{"compound": "Al7P2As5", "space_group": "R3m", "method": "PBEsol", "hole eff. mass (directional harmonic avg.) [mₑ]": 0.284}